DFT results

With r2SCAN meta-GGA, we obtain for B1 cerium nitride (at T = 600 K) a lattice thermal conductivity of 8.2 W/(m K), an isotopically pure lattice thermal conductivity of 8.2 W/(m K), a lattice thermal conductivity in 100 nm grains of 5.8 W/(m K), a lattice thermal diffusivity of 3.3 mm²/s, an isochoric heat capacity of 2.47 MJ/(m³ K) and a heat capacity weighted anharmonic linewidth percent of frequency of 3.3. With r2SCAN meta-GGA, we obtain for BaPbGeO4 (P212121) (at 600 K) a lattice thermal conductivity of 0.81 W/(m K), an isotopically pure lattice thermal conductivity of 0.81 W/(m K), a lattice thermal conductivity in 100 nm grains of 0.73 W/(m K), a lattice thermal diffusivity of 0.36 mm²/s, an isochoric heat capacity of 2.23 MJ/(m³ K) and a heat capacity weighted anharmonic linewidth percent of frequency of 7.9. Calculations on marcasite-type ruthenium ditelluride (at T = 600 K) with r2SCAN meta-GGA yield a lattice thermal conductivity of 12 W/(m K), an isotopically pure lattice thermal conductivity of 12 W/(m K), a lattice thermal conductivity in 100 nm grains of 7.8 W/(m K), a lattice thermal diffusivity of 6.5 mm²/s, an isochoric heat capacity of 1.77 MJ/(m³ K) and a heat capacity weighted anharmonic linewidth percent of frequency of 0.52. With r2SCAN+rVV10, we obtain for Ag2 Be1 Sn1 Te4 (I-42m) (at T = 300 K) a lattice thermal conductivity (a) of 2.2 W/(m K), a lattice thermal conductivity (b) of 2.2 W/(m K) and a lattice thermal conductivity (c) of 1.5 W/(m K). With r2SCAN meta-GGA, we obtain for rutile ruthenium dioxide (at T = 600 K) a lattice thermal conductivity of 24 W/(m K), an isotopically pure lattice thermal conductivity of 25 W/(m K), a lattice thermal conductivity in 100 nm grains of 15 W/(m K), a lattice thermal diffusivity of 6.8 mm²/s, an isochoric heat capacity of 3.61 MJ/(m³ K) and a heat capacity weighted anharmonic linewidth percent of frequency of 1.2. With r2SCAN meta-GGA, we obtain for zinc oxide (R3m) (at T = 300 K) a lattice thermal conductivity (a) of 41 W/(m K), a lattice thermal conductivity (b) of 41 W/(m K) and a lattice thermal conductivity (c) of 41 W/(m K). Experiment gives ZnO (P63mc) a thermal conductivity of 54 W/(m K) (single crystal, along c, 300 K). Experiment gives ZnO (wurtzite, P63mc) a thermal conductivity of 60 W/(m K) (in the basal plane). With r2SCAN meta-GGA, we obtain for SmBS3 (Pna21) (at 600 K) a lattice thermal conductivity of 0.93 W/(m K), an isotopically pure lattice thermal conductivity of 0.93 W/(m K), a lattice thermal conductivity in 100 nm grains of 0.80 W/(m K), a lattice thermal diffusivity of 0.47 mm²/s, an isochoric heat capacity of 1.95 MJ/(m³ K) and a heat capacity weighted anharmonic linewidth percent of frequency of 6.2. With r2SCAN meta-GGA, we obtain for Sr6YSc(BO3)6 (R-3) (at 300 K) a lattice thermal conductivity (a) of 1.6 W/(m K), a lattice thermal conductivity (b) of 1.6 W/(m K) and a lattice thermal conductivity (c) of 1.8 W/(m K). Calculations on Ga2 Se2 Te2 Zn1 (P1) (at T = 600 K) with r2SCAN+rVV10 yield a lattice thermal conductivity (a) of 2.8 W/(m K), a lattice thermal conductivity (b) of 3.0 W/(m K) and a lattice thermal conductivity (c) of 3.5 W/(m K). With r2SCAN+U, we obtain for Mg2 Ni1 O8 Ta2 (C2/c) (at T = 600 K) a lattice thermal conductivity (a) of 2.7 W/(m K), a lattice thermal conductivity (b) of 2.9 W/(m K) and a lattice thermal conductivity (c) of 3.5 W/(m K). With r2SCAN meta-GGA, we obtain for As1 Be2 Ge2 P3 (C2) (at T = 300 K) a lattice thermal conductivity (a) of 54 W/(m K), a lattice thermal conductivity (b) of 50 W/(m K) and a lattice thermal conductivity (c) of 51 W/(m K). Calculations on Fe2 O5 Zr1 (Cmcm) (at T = 300 K) with r2SCAN+U yield a lattice thermal conductivity of 6.7 W/(m K), an isotopically pure lattice thermal conductivity of 6.7 W/(m K), a lattice thermal conductivity in 100 nm grains of 4.0 W/(m K), a lattice thermal diffusivity of 2.6 mm²/s, an isochoric heat capacity of 2.57 MJ/(m³ K) and a heat capacity weighted anharmonic linewidth percent of frequency of 3.3. With r2SCAN+rVV10, we obtain for As2 Mn1 S4 (C2/m) (at T = 300 K) a lattice thermal conductivity (a) of 1.8 W/(m K), a lattice thermal conductivity (b) of 4.0 W/(m K) and a lattice thermal conductivity (c) of 0.91 W/(m K). Calculations on Cu1 Rb1 Se4 Sm2 (Cmcm) (at T = 300 K) with r2SCAN+rVV10 yield a lattice thermal conductivity of 2.0 W/(m K), an isotopically pure lattice thermal conductivity of 2.1 W/(m K), a lattice thermal conductivity in 100 nm grains of 1.5 W/(m K), a lattice thermal diffusivity of 1.4 mm²/s, an isochoric heat capacity of 1.49 MJ/(m³ K) and a heat capacity weighted anharmonic linewidth percent of frequency of 2.1. Calculations on Ge1 Mg2 Se4 (I-42m) (at T = 300 K) with r2SCAN+rVV10 yield a lattice thermal conductivity of 4.0 W/(m K), an isotopically pure lattice thermal conductivity of 4.1 W/(m K), a lattice thermal conductivity in 100 nm grains of 2.7 W/(m K), a lattice thermal diffusivity of 2.8 mm²/s, an isochoric heat capacity of 1.42 MJ/(m³ K) and a heat capacity weighted anharmonic linewidth percent of frequency of 1.2. With r2SCAN meta-GGA, we obtain for Au1 Na5 O4 (C2/m) (at T = 300 K) a lattice thermal conductivity (a) of 7.1 W/(m K), a lattice thermal conductivity (b) of 6.0 W/(m K) and a lattice thermal conductivity (c) of 7.3 W/(m K). With r2SCAN meta-GGA, we obtain for Ba1 Ge2 O7 Zr1 (C2) (at T = 300 K) a lattice thermal conductivity of 3.9 W/(m K), an isotopically pure lattice thermal conductivity of 3.9 W/(m K), a lattice thermal conductivity in 100 nm grains of 2.9 W/(m K), a lattice thermal diffusivity of 1.8 mm²/s, an isochoric heat capacity of 2.16 MJ/(m³ K) and a heat capacity weighted anharmonic linewidth percent of frequency of 2.0. Calculations on orthorhombic barium disilicide (Pnma) (at T = 600 K) with r2SCAN meta-GGA yield a lattice thermal conductivity (a) of 0.70 W/(m K), a lattice thermal conductivity (b) of 0.84 W/(m K) and a lattice thermal conductivity (c) of 0.78 W/(m K). With r2SCAN meta-GGA, we obtain for B1 Cu2 S3 (Cc) (at T = 600 K) (remark: metallic, and in good metals electrons carry most of the heat; the lattice part leaves out scattering by electrons, so may be too high) a lattice thermal conductivity (a) of 4.6 W/(m K), a lattice thermal conductivity (b) of 4.1 W/(m K) and a lattice thermal conductivity (c) of 4.5 W/(m K). Calculations on Os1 Sb1 Te1 (P21/c) (at T = 300 K) with r2SCAN meta-GGA yield a lattice thermal conductivity (a) of 21 W/(m K), a lattice thermal conductivity (b) of 20 W/(m K) and a lattice thermal conductivity (c) of 21 W/(m K). Calculations on O2 Rb1 Sb1 (C2/c) (at T = 300 K) with r2SCAN meta-GGA yield a lattice thermal conductivity of 1.7 W/(m K), an isotopically pure lattice thermal conductivity of 1.7 W/(m K), a lattice thermal conductivity in 100 nm grains of 1.4 W/(m K), a lattice thermal diffusivity of 1.0 mm²/s, an isochoric heat capacity of 1.67 MJ/(m³ K) and a heat capacity weighted anharmonic linewidth percent of frequency of 4.2. With r2SCAN meta-GGA, we obtain for holmium oxysulfide (P-3m1) (at T = 300 K) a lattice thermal conductivity (a) of 18 W/(m K), a lattice thermal conductivity (b) of 18 W/(m K) and a lattice thermal conductivity (c) of 12 W/(m K). With r2SCAN+rVV10, we obtain for Mo1 Se1 Te3 W1 (P-6m2) (at T = 300 K) a lattice thermal conductivity of 21 W/(m K), an isotopically pure lattice thermal conductivity of 22 W/(m K), a lattice thermal conductivity in 100 nm grains of 9.6 W/(m K), a lattice thermal diffusivity of 13 mm²/s, an isochoric heat capacity of 1.61 MJ/(m³ K) and a heat capacity weighted anharmonic linewidth percent of frequency of 0.34. With r2SCAN meta-GGA, we obtain for K2Mn3S4 (P2/c) (at 300 K) a lattice thermal conductivity of 1.2 W/(m K), an isotopically pure lattice thermal conductivity of 1.2 W/(m K), a lattice thermal conductivity in 100 nm grains of 1.0 W/(m K), a lattice thermal diffusivity of 0.75 mm²/s, an isochoric heat capacity of 1.64 MJ/(m³ K) and a heat capacity weighted anharmonic linewidth percent of frequency of 2.8. Calculations on Lu2Mo3O12 (C2/c) (at 300 K) with r2SCAN meta-GGA yield a lattice thermal conductivity (a) of 1.4 W/(m K), a lattice thermal conductivity (b) of 1.7 W/(m K) and a lattice thermal conductivity (c) of 1.3 W/(m K). With r2SCAN meta-GGA, we obtain for Pd1 Ru1 Sb2 Zr2 (I-42d) (at T = 600 K) a lattice thermal conductivity of 6.5 W/(m K), an isotopically pure lattice thermal conductivity of 6.6 W/(m K), a lattice thermal conductivity in 100 nm grains of 4.7 W/(m K), a lattice thermal diffusivity of 3.4 mm²/s, an isochoric heat capacity of 1.93 MJ/(m³ K) and a heat capacity weighted anharmonic linewidth percent of frequency of 0.82. Calculations on half-Heusler ZrRhBi (at T = 300 K) with r2SCAN meta-GGA yield a lattice thermal conductivity of 13 W/(m K), an isotopically pure lattice thermal conductivity of 13 W/(m K), a lattice thermal conductivity in 100 nm grains of 6.5 W/(m K), a lattice thermal diffusivity of 7.1 mm²/s, an isochoric heat capacity of 1.81 MJ/(m³ K) and a heat capacity weighted anharmonic linewidth percent of frequency of 0.54. Calculations on Ba1 Mg1 O8 S2 (R-3) (at T = 600 K) with r2SCAN meta-GGA yield a lattice thermal conductivity of 1.5 W/(m K), an isotopically pure lattice thermal conductivity of 1.5 W/(m K), a lattice thermal conductivity in 100 nm grains of 1.3 W/(m K), a lattice thermal diffusivity of 0.52 mm²/s, an isochoric heat capacity of 2.80 MJ/(m³ K) and a heat capacity weighted anharmonic linewidth percent of frequency of 5.2. Calculations on Bi1 Co1 Ir1 O6 (P42nm) (at T = 300 K) with r2SCAN+U yield a lattice thermal conductivity of 11 W/(m K), an isotopically pure lattice thermal conductivity of 11 W/(m K), a lattice thermal conductivity in 100 nm grains of 6.1 W/(m K), a lattice thermal diffusivity of 3.9 mm²/s, an isochoric heat capacity of 2.72 MJ/(m³ K) and a heat capacity weighted anharmonic linewidth percent of frequency of 1.3. With r2SCAN+U, we obtain for SrMnIrO6 (P312) (at 600 K) a lattice thermal conductivity of 3.4 W/(m K), an isotopically pure lattice thermal conductivity of 3.4 W/(m K), a lattice thermal conductivity in 100 nm grains of 2.8 W/(m K), a lattice thermal diffusivity of 1.2 mm²/s, an isochoric heat capacity of 2.86 MJ/(m³ K) and a heat capacity weighted anharmonic linewidth percent of frequency of 2.4. With r2SCAN meta-GGA, we obtain for MgGa2GeO6 (C2/c) (at 300 K) a lattice thermal conductivity of 3.4 W/(m K), an isotopically pure lattice thermal conductivity of 3.4 W/(m K), a lattice thermal conductivity in 100 nm grains of 2.5 W/(m K), a lattice thermal diffusivity of 1.3 mm²/s, an isochoric heat capacity of 2.59 MJ/(m³ K) and a heat capacity weighted anharmonic linewidth percent of frequency of 4.8. With r2SCAN meta-GGA, we obtain for Ba3 Na1 O6 Sb1 (R-3c) (at T = 600 K) a lattice thermal conductivity (a) of 1.9 W/(m K), a lattice thermal conductivity (b) of 1.9 W/(m K) and a lattice thermal conductivity (c) of 2.4 W/(m K).